Computed values

Compound & Symmetry & System & measured & Functional & Result \\
\hline
CdSnO2 & P4/nmm & - & - & PBEsol & calculated density 5.652 g/cm3; average nearest-neighbor distance 2.228 angstrom; a-axis lattice constant 4.087 angstrom; unit-cell parameter c 9.254 angstrom; mean Cd-site bond distance (CN = 4) 2.175 angstrom \\
O8SiTiZr2 & I-4, no. 82 & - & - & PBEsol & calculated density 5.226 g/cm3; average nearest-neighbor distance 1.819 angstrom; a-axis lattice constant 4.854 angstrom; unit-cell parameter c 10.42 angstrom; mean Si-site bond distance (CN = 4) 1.665 angstrom \\
In4PAsSb2 & R3m & - & - & PBE & calculated density 5.219 g/cm3; average nearest-neighbor distance 2.706 angstrom; a-axis lattice constant 4.494 angstrom; unit-cell parameter c 44.12 angstrom; mean In-site bond distance (CN = 4) 2.757 angstrom \\
Sc2GaN3 & C2/m & - & - & PBEsol & calculated density 5.216 g/cm3; average nearest-neighbor distance 2.164 angstrom; a-axis lattice constant 16.09 angstrom; cell parameter along the b axis 3.112 angstrom; unit-cell parameter c 5.421 angstrom; lattice parameter β (conventional cell) 108.9 ° \\
Zn & Fm-3m & - & Zn (P63/mmc): density = 7.144 g/cm³ (polycrystal, 296 K, pure, soft, cast) & PBE & calculated density 7.166 g/cm3; average nearest-neighbor distance 2.777 angstrom; a-axis lattice constant 3.928 angstrom; mean Zn-site bond distance (CN = 12) 2.777 angstrom \\
SiWO5 & I4mm & - & - & PBE & calculated density 4.611 g/cm3; average nearest-neighbor distance 1.727 angstrom; a-axis lattice constant 4.943 angstrom; unit-cell parameter c 8.603 angstrom; mean Si-site bond distance (CN = 5) 1.717 angstrom \\
O8SnTiZr2 & I-42m, no. 121 & - & - & PBE & calculated density 5.815 g/cm3; average nearest-neighbor distance 1.989 angstrom; a-axis lattice constant 5.068 angstrom; unit-cell parameter c 10.61 angstrom; mean Ti-site bond distance (CN = 4) 1.868 angstrom \\
Al4FeHgO8 & F-43m, no. 216 & - & - & PBEsol & calculated density 5.689 g/cm3; average nearest-neighbor distance 1.949 angstrom; a-axis lattice constant 8.315 angstrom; mean O-site bond distance (CN = 4) 1.970 angstrom \\
La5ScO9 & R3 & - & - & PBE & calculated density 6.024 g/cm3; average nearest-neighbor distance 2.275 angstrom; a-axis lattice constant 6.701 angstrom; unit-cell parameter c 18.79 angstrom; mean Sc-site bond distance (CN = 4) 2.025 angstrom \\
Pb3SnTi2O9 & Pmm2 & - & - & PBE & calculated density 7.424 g/cm3; average nearest-neighbor distance 2.025 angstrom; a-axis lattice constant 3.866 angstrom; cell parameter along the b axis 11.59 angstrom; unit-cell parameter c 4.892 angstrom; mean Sn-site bond distance (CN = 5) 2.046 angstrom \\
Ba2O9Sn3Sr & Cmmm, no. 65 & - & - & PBEsol & calculated density 6.904 g/cm3; average nearest-neighbor distance 2.215 angstrom; a-axis lattice constant 5.807 angstrom; cell parameter along the b axis 17.41 angstrom; unit-cell parameter c 4.104 angstrom; mean Sn-site bond distance (CN = 6) 2.052 angstrom \\
In2PSiW2 & Amm2, no. 38 & - & - & PBE+D3(BJ) & calculated density 9.840 g/cm3; average nearest-neighbor distance 2.573 angstrom; a-axis lattice constant 3.080 angstrom; cell parameter along the b axis 3.256 angstrom; unit-cell parameter c 22.09 angstrom; mean Si-site bond distance (CN = 5) 2.576 angstrom \\
Hf2In2O7 & C2/m, no. 12 & at 6 GPa & - & PBEsol & calculated density 8.808 g/cm3; average nearest-neighbor distance 2.097 angstrom; mean Hf-site bond distance (CN = 4) 2.070 angstrom \\
hexagonal indium nitride & - & - & density = 6.81 g/cm³ (298 K), a = 3.533, c = 5.693 Å (300 K) & PBE & calculated density 6.699 g/cm3; average nearest-neighbor distance 2.179 angstrom; a-axis lattice constant 3.573 angstrom; unit-cell parameter c 5.777 angstrom; mean N-site bond distance (CN = 4) 2.181 angstrom \\
ordered Hf0.375Zr0.625N & P-6m2, no. 187 & P-6m2 order with 12% unlike pairs & - & r²SCAN & calculated density 9.661 g/cm3; average nearest-neighbor distance 2.275 angstrom; a-axis lattice constant 3.166 angstrom; unit-cell parameter c 21.85 angstrom \\
ordered TiSe0.5S0.5 & P-6m2, no. 187 & - & - & PBEsol & calculated density 5.583 g/cm3; average nearest-neighbor distance 2.484 angstrom; a-axis lattice constant 3.279 angstrom; unit-cell parameter c 6.605 angstrom; mean Ti-site bond distance (CN = 6) 2.513 angstrom \\
ordered InP0.875As0.125 & Cm, no. 8 & - & - & PBEsol & calculated density 4.853 g/cm3; average nearest-neighbor distance 2.402 angstrom; a-axis lattice constant 14.06 angstrom; cell parameter along the b axis 4.154 angstrom; unit-cell parameter c 14.39 angstrom; lattice parameter β (conventional cell) 99.83 ° \\
B2 RhTi & Pm-3m, no. 221 & - & a = 3.126 Å (CsCl type, 1273 K, X-ray diffraction); RhTi (phase not stated): density = 8.31 g/cm³ & PBEsol & calculated density 8.594 g/cm3; average nearest-neighbor distance 2.665 angstrom; a-axis lattice constant 3.077 angstrom; minimum Rh–neighbor distance d_min 2.665 angstrom \\
Se8SnWZr2 & P3m1, no. 156 & - & - & rev-vdW-DF2 & calculated density 6.408 g/cm3; average nearest-neighbor distance 2.669 angstrom; a-axis lattice constant 3.695 angstrom; unit-cell parameter c 24.47 angstrom; mean Se-site bond distance (CN = 3) 2.670 angstrom \\
simple cubic tin & - & started as R-3m & Sn (β (white, body-centred tetragonal), I41/amd): density = 7.29 g/cm³ & PBE & calculated density 6.689 g/cm3; average nearest-neighbor distance 3.089 angstrom; a-axis lattice constant 3.089 angstrom; minimum Sn–neighbor distance d_min 3.089 angstrom \\
La2YAlO6 & Fm-3m & - & - & PBEsol & calculated density 6.366 g/cm3; average nearest-neighbor distance 2.083 angstrom; a-axis lattice constant 7.994 angstrom; mean Y-site bond distance (CN = 6) 2.135 angstrom \\
CuTa & R-3m, no. 166 & - & - & PBEsol & calculated density 13.48 g/cm3; average nearest-neighbor distance 2.760 angstrom; a-axis lattice constant 2.760 angstrom; unit-cell parameter c 13.69 angstrom; mean Ta-site bond distance (CN = 12) 2.772 angstrom \\
LuO3Sc & R-3c, no. 167 & - & - & PBEsol & calculated density 6.888 g/cm3; average nearest-neighbor distance 2.008 angstrom; a-axis lattice constant 5.595 angstrom; mean Sc-site bond distance (CN = 3) 1.968 angstrom \\
HgMgS3Zn & P3m1, no. 156 & - & - & PBEsol & calculated density 4.788 g/cm3; average nearest-neighbor distance 2.403 angstrom; a-axis lattice constant 3.971 angstrom; unit-cell parameter c 9.816 angstrom; mean Mg-site bond distance (CN = 4) 2.434 angstrom \\
Ag6STeBr2 & C2 & - & - & PBE & calculated density 6.308 g/cm3; average nearest-neighbor distance 2.636 angstrom; a-axis lattice constant 7.065 angstrom; cell parameter along the b axis 7.171 angstrom; unit-cell parameter c 10.05 angstrom; lattice parameter β (conventional cell) 90.81 ° \\
Mg2Sn2Se3Te3 & Cm & - & - & PBEsol & calculated density 5.609 g/cm3; average nearest-neighbor distance 2.718 angstrom; a-axis lattice constant 20.67 angstrom; cell parameter along the b axis 3.878 angstrom; unit-cell parameter c 7.109 angstrom; lattice parameter β (conventional cell) 109.8 ° \\
Pd & Fm-3m & - & density = 12 g/cm³ (cubic, 293 K), a = 3.89 Å (fcc) & PBEsol & calculated density 12.15 g/cm3; average nearest-neighbor distance 2.740 angstrom; a-axis lattice constant 3.874 angstrom; mean Pd-site bond distance (CN = 12) 2.740 angstrom \\
Fe3MnNi2B6 & Amm2 & - & - & PBE & calculated density 6.904 g/cm3; average nearest-neighbor distance 1.969 angstrom; a-axis lattice constant 8.883 angstrom; cell parameter along the b axis 2.938 angstrom; unit-cell parameter c 7.460 angstrom; mean Mn-site bond distance (CN = 7) 2.157 angstrom \\
AuN2Ta & R-3m, no. 166 & - & - & r²SCAN & calculated density 12.57 g/cm3; average nearest-neighbor distance 2.074 angstrom; a-axis lattice constant 3.151 angstrom; unit-cell parameter c 18.70 angstrom; mean Au-site bond distance (CN = 2) 2.065 angstrom \\
Cu2NNi2 & P4/mmm, no. 123 & - & - & PBEsol & calculated density 8.293 g/cm3; average nearest-neighbor distance 2.006 angstrom; a-axis lattice constant 3.770 angstrom; unit-cell parameter c 3.641 angstrom; mean Cu-site bond distance (CN = 2) 1.885 angstrom \\
HfNb3C2N2 & P-6m2 & - & - & PBE & calculated density 9.399 g/cm3; average nearest-neighbor distance 2.227 angstrom; a-axis lattice constant 3.090 angstrom; unit-cell parameter c 10.88 angstrom; mean Hf-site bond distance (CN = 6) 2.244 angstrom \\
BiCdPSn & R3m, no. 160 & - & - & PBE & calculated density 6.058 g/cm3; average nearest-neighbor distance 2.646 angstrom; a-axis lattice constant 4.472 angstrom; unit-cell parameter c 22.37 angstrom; mean P-site bond distance (CN = 4) 2.583 angstrom \\